First-principles data

At the r²SCAN+U level, Tutton salt Tl2Mn(SeO4)2·6H2O shows a V_zz(Se) of -1.80 ×10²¹ V/m² and an asymmetry parameter η of the Se EFG tensor of 0.48. At the r²SCAN level, Y2Rh6Si [Fm-3m] shows a V_zz(Y) of 0.00 ×10²¹ V/m², a V_zz(Rh) of -3.08 ×10²¹ V/m², an asymmetry parameter η of the Rh EFG tensor of 0.00 and a V_zz(Si) of 0.00 ×10²¹ V/m². According to r²SCAN, Hf2Ni2Sn [P42/mnm] has a V_zz(Ni) of -2.77 ×10²¹ V/m², an asymmetry parameter η of the Ni EFG tensor of 0.69, a Ni quadrupolar coupling constant C_Q (absolute value) of 10.9 MHz, a highest ν_NQR(Ni) of 5.84 MHz, a V_zz(Sn) of 11.3 ×10²¹ V/m² and an asymmetry parameter η of the Sn EFG tensor of 0.00. At the r²SCAN level, RbNiRhS3 [P21/m] shows a V_zz(Rb) of -5.05 ×10²¹ V/m², an asymmetry parameter η of the Rb EFG tensor of 0.66, a Rb quadrupolar coupling constant C_Q (absolute value) of 16.3 MHz, a highest ν_NQR(Rb) of 8.73 MHz, a V_zz(Ni) of -4.28 ×10²¹ V/m² and an asymmetry parameter η of the Ni EFG tensor of 0.35. According to r²SCAN, SrZnSi [P63/mmc] has a V_zz(Sr) of -1.45 ×10²¹ V/m², an asymmetry parameter η of the Sr EFG tensor of 0.00, a Sr quadrupolar coupling constant C_Q (absolute value) of 10.7 MHz, a highest ν_NQR(Sr) of 1.78 MHz, a V_zz(Zn) of 11.9 ×10²¹ V/m² and an asymmetry parameter η of the Zn EFG tensor of 0.00. According to r²SCAN, Sr2AgIn2 [Amm2] has a V_zz(Ag) of 13.9 ×10²¹ V/m² and an asymmetry parameter η of the Ag EFG tensor of 0.19. According to r²SCAN, NiPd5Zn6 [Cmmm] has a V_zz(Ni) of 1.59 ×10²¹ V/m², an asymmetry parameter η of the Ni EFG tensor of 0.06, a Ni quadrupolar coupling constant C_Q (absolute value) of 6.25 MHz and a highest ν_NQR(Ni) of 3.12 MHz. At the r²SCAN+rVV10 level, TlBaBr3 [Cmcm] shows a V_zz(Tl) of -5.84 ×10²¹ V/m², an asymmetry parameter η of the Tl EFG tensor of 0.92, a V_zz(Ba) of 3.41 ×10²¹ V/m², an asymmetry parameter η of the Ba EFG tensor of 0.20, a Ba quadrupolar coupling constant C_Q (absolute value) of 19.4 MHz and a highest ν_NQR(Ba) of 9.78 MHz. At the r²SCAN+rVV10 level, Ca3P2 [P-3m1] shows a V_zz(P) of 0.74 ×10²¹ V/m² and an asymmetry parameter η of the P EFG tensor of 0.00. According to r²SCAN, TlSr2ScO5 [Ima2] has a V_zz(Tl) of -31.8 ×10²¹ V/m², an asymmetry parameter η of the Tl EFG tensor of 0.21, a V_zz(Sr) of -3.84 ×10²¹ V/m², an asymmetry parameter η of the Sr EFG tensor of 0.97, a Sr quadrupolar coupling constant C_Q (absolute value) of 28.3 MHz and a highest ν_NQR(Sr) of 4.34 MHz. According to r²SCAN+rVV10, CsBiHgTe3 [Cmcm] has a V_zz(Cs) of 3.19 ×10²¹ V/m², an asymmetry parameter η of the Cs EFG tensor of 0.09, a Cs quadrupolar coupling constant C_Q (absolute value) of 0.265 MHz, a highest ν_NQR(Cs) of 0.057 MHz, a V_zz(Bi) of 13.0 ×10²¹ V/m² and an asymmetry parameter η of the Bi EFG tensor of 0.18. According to r²SCAN+rVV10, AgC12N2H8Cl [C2] has a V_zz(Cl) of 8.11 ×10²¹ V/m², an asymmetry parameter η of the Cl EFG tensor of 0.46, a Cl quadrupolar coupling constant C_Q (absolute value) of 16.0 MHz and a highest ν_NQR(Cl) of 8.29 MHz. At the r²SCAN+rVV10 level, Fr2UO2S2 [C2/m] shows a V_zz(Fr) of 11.4 ×10²¹ V/m², an asymmetry parameter η of the Fr EFG tensor of 0.80, a V_zz(U) of 47.1 ×10²¹ V/m², an asymmetry parameter η of the U EFG tensor of 0.75, a V_zz(O) of 0.94 ×10²¹ V/m² and an asymmetry parameter η of the O EFG tensor of 0.85. According to r²SCAN, Sc2Co4GaGe3 [P-4m2] has a V_zz(Sc) of 1.82 ×10²¹ V/m², an asymmetry parameter η of the Sc EFG tensor of 0.34, a Sc quadrupolar coupling constant C_Q (absolute value) of 9.71 MHz, a highest ν_NQR(Sc) of 2.06 MHz, a V_zz(Ga) of -5.64 ×10²¹ V/m² and an asymmetry parameter η of the Ga EFG tensor of 0.04. At the r²SCAN level, La8AuGa2 [C2/m] shows a V_zz(Ga) of -2.31 ×10²¹ V/m², an asymmetry parameter η of the Ga EFG tensor of 0.70, a Ga quadrupolar coupling constant C_Q (absolute value) of 9.56 MHz and a highest ν_NQR(Ga) of 5.15 MHz. At the r²SCAN level, KCoZnH6 [P312] shows a V_zz(K) of -2.51 ×10²¹ V/m², an asymmetry parameter η of the K EFG tensor of 0.00, a K quadrupolar coupling constant C_Q (absolute value) of 3.66 MHz, a highest ν_NQR(K) of 1.83 MHz, a V_zz(Co) of 2.48 ×10²¹ V/m² and an asymmetry parameter η of the Co EFG tensor of 0.00.